## TaN (space group Fm-3m), cleavage on the (110) plane, cut between atomic planes 1.55 Å apart, with Ta and N outermost on both sides
DFT (r2SCAN) results
remark: in r2SCAN the structure is unstable, or nearly so, even before it's strained; r2SCAN probably overstates the clean faces' magnetism
rigid separation energy (at a rigid opening of 1.05 Å): 3.137 J/m²
rigid separation energy (at a rigid opening of 1.4 Å): 3.731 J/m²
rigid separation energy (at a rigid opening of 1.9 Å): 4.200 J/m²
rigid separation energy (at a rigid opening of 2.6 Å): 4.600 J/m²
rigid separation energy (at a rigid opening of 3.6 Å): 4.847 J/m²
rigid separation energy (rigidly separated, far apart): 4.919 J/m²

## Mo (space group Im-3m), cleavage on the (210) plane, cut between atomic planes 0.70 Å apart
DFT (r2SCAN) results
remark: r2SCAN probably overstates the clean faces' magnetism
rigid separation energy (at a rigid opening of 0.15 Å): 0.168 J/m²
rigid separation energy (at a rigid opening of 0.3 Å): 0.575 J/m²
rigid separation energy (at a rigid opening of 0.45 Å): 1.121 J/m²
rigid separation energy (at a rigid opening of 0.6 Å): 1.728 J/m²
rigid separation energy (at a rigid opening of 0.8 Å): 2.545 J/m²
rigid separation energy (at a rigid opening of 1.05 Å): 3.483 J/m²

## cubic iridium (space group Fm-3m, No. 225), (111) cleavage with Ga replacing Ir atoms at the fracture plane, 3.91 Ga atoms/nm² (1 per 4 primitive surface cells), charge-neutral supercell, cleaved between atomic layers 2.22 Å apart
DFT (r2SCAN) results
rigid separation energy (at a rigid opening of 0.25 Å): 0.516 J/m²
rigid separation energy (at a rigid opening of 0.45 Å): 1.272 J/m²
rigid separation energy (at a rigid opening of 0.65 Å): 2.034 J/m²
rigid separation energy (at a rigid opening of 0.9 Å): 2.843 J/m²
rigid separation energy (at a rigid opening of 1.4 Å): 3.893 J/m²
rigid separation energy (at a rigid opening of 2.2 Å): 4.566 J/m²

## cubic rhodium (space group Fm-3m, No. 225), (111) cleavage with Ti replacing Rh atoms at the fracture plane, 4.0 Ti atoms/nm² (1 per 4 primitive surface cells), charge-neutral supercell, cleaved between atomic layers 2.19 Å apart
DFT (r2SCAN) results
remark: r2SCAN probably overstates the clean faces' magnetism
rigid separation energy (at a rigid opening of 2.2 Å): 4.491 J/m²
rigid separation energy (rigidly separated, far apart): 4.869 J/m²

## ScN (space group Fm-3m), cleavage on the (211) plane, cut between atomic planes 0.92 Å apart, with Sc and N outermost on both sides
DFT (r2SCAN) results
rigid separation energy (at a rigid opening of 1.05 Å): 4.475 J/m²
rigid separation energy (at a rigid opening of 1.4 Å): 6.017 J/m²
rigid separation energy (at a rigid opening of 1.9 Å): 7.595 J/m²
rigid separation energy (at a rigid opening of 2.6 Å): 8.650 J/m²
rigid separation energy (at a rigid opening of 3.6 Å): 9.120 J/m²
rigid separation energy (rigidly separated, far apart): 9.297 J/m²

## hexagonal zirconium (space group P63/mmc, No. 194), cleavage along the (0001) plane, interlayer spacing 2.58 Å at the cleavage plane
DFT (r2SCAN) results
remark: r2SCAN probably overstates the clean faces' magnetism
rigid separation energy (at a rigid opening of 0.15 Å): 0.046 J/m²
rigid separation energy (at a rigid opening of 0.3 Å): 0.175 J/m²
rigid separation energy (at a rigid opening of 0.45 Å): 0.365 J/m²
rigid separation energy (at a rigid opening of 0.6 Å): 0.597 J/m²
rigid separation energy (at a rigid opening of 0.8 Å): 0.945 J/m²
rigid separation energy (at a rigid opening of 0.95 Å): 1.220 J/m²

## Cu (space group Fm-3m), cleavage through a sheet of interstitial O in the (100) plane, 3.92 O per nm² or 1 per 4 primitive cells of the plane, neutral cell, cut between atomic planes 1.79 Å apart
DFT (r2SCAN) results
rigid separation energy (at a rigid opening of 0.25 Å): 0.211 J/m²
rigid separation energy (at a rigid opening of 0.45 Å): 0.531 J/m²
rigid separation energy (at a rigid opening of 0.5 Å): 0.616 J/m²
rigid separation energy (at a rigid opening of 0.65 Å): 0.869 J/m²
rigid separation energy (at a rigid opening of 0.9 Å): 1.252 J/m²
rigid separation energy (at a rigid opening of 1.4 Å): 1.800 J/m²

## Cu3Pd (space group Pm-3m), cleavage on the (100) plane, L12 structure, cut between atomic planes 1.84 Å apart, with Cu outermost on one side and Cu and Pd on the other
DFT (r2SCAN) results
rigid separation energy (at a rigid opening of 0.15 Å): 0.097 J/m²
rigid separation energy (at a rigid opening of 0.3 Å): 0.335 J/m²
rigid separation energy (at a rigid opening of 0.45 Å): 0.655 J/m²
rigid separation energy (at a rigid opening of 0.6 Å): 1.004 J/m²
rigid separation energy (at a rigid opening of 0.8 Å): 1.462 J/m²
rigid separation energy (at a rigid opening of 1.05 Å): 1.969 J/m²

## cubic potassium tantalate (space group Pm-3m, No. 221), cleavage along the (100) plane, cubic perovskite, cut between planes 2.00 Å apart, K–O-terminated on one side and Ta–O-terminated on the other
DFT (r2SCAN) results
rigid separation energy (at a rigid opening of 1.4 Å): 2.969 J/m²
rigid separation energy (at a rigid opening of 1.9 Å): 3.419 J/m²
rigid separation energy (at a rigid opening of 2.6 Å): 3.684 J/m²
rigid separation energy (at a rigid opening of 3.6 Å): 3.807 J/m²

## trigonal platinum diselenide (space group P-3m1, No. 164), cleavage along the (0001) plane, 1T polytype, split across a 2.70 Å interplanar gap, selenium exposed on both sides
r²SCAN+rVV10 results
rigid separation energy (at a rigid opening of 1.05 Å): 0.120 J/m²
rigid separation energy (at a rigid opening of 1.4 Å): 0.171 J/m²
rigid separation energy (at a rigid opening of 1.9 Å): 0.230 J/m²
rigid separation energy (at a rigid opening of 2.6 Å): 0.287 J/m²
rigid separation energy (at a rigid opening of 3.6 Å): 0.332 J/m²
rigid separation energy (rigidly separated, far apart): 0.385 J/m²

## tetragonal copper dialuminide (space group I4/mcm, No. 140), cleavage along the (110) plane, C16, Al terminations of 1 and 2 Al/cell on the two faces, interlayer distance at the cut 1.35 Å
DFT (r2SCAN) results
rigid separation energy (at a rigid opening of 1.05 Å): 1.473 J/m²
rigid separation energy (at a rigid opening of 1.4 Å): 1.852 J/m²
rigid separation energy (at a rigid opening of 1.9 Å): 2.154 J/m²
rigid separation energy (at a rigid opening of 2.6 Å): 2.357 J/m²
rigid separation energy (at a rigid opening of 3.6 Å): 2.476 J/m²
rigid separation energy (rigidly separated, far apart): 2.521 J/m²